DFT results

a Ta$_6$Nb(10$\bar{1}$0) slab (R$\bar{3}$) (10.6 Å film) was studied in vdW-DF, where its work function equals 4.00 eV.
Within GGA-PBEsol, a VWFe$_2$(110) slab (P4/mmm) (5.8 Å film) is found to have a work function of 4.71 eV.
A slab model of the (11$\bar{2}$0) surface of SrMgZn$_2$Ge$_2$ (about 9 Å thick (on the ordered crystal's own axes), with Ag for the outermost Zn) was studied in LDA, where its work function equals 3.88 eV.
Within HSE, the (100) surface of V7Pt (I4/mmm) (4.2 Å film) is found to have a work function of 4.60 eV.
Within v2-sregTM, a slab model of the (11$\bar{2}$0) surface of IrRhZn$_4$Si$_2$ (about 8 Å thick) is found to have a work function of 4.88 eV.
A slab model of the (110) surface of CaNbRh$_2$ (about 9 Å thick (on the ordered crystal's own axes), with Li for the outermost Ca) was studied in rev-vdW-DF2, where its work function equals 4.22 eV.
Within r²SCAN+SOC, an Y$_5$RuIr$_4$(110) slab (P4/mmm) (9.6 Å film) is found to have a work function of 3.66 eV.
Within r²SCAN, the (110) surface of Mg4ScRh5 (P4/mmm) (4.4 Å film) is found to have a work function of 3.90 eV.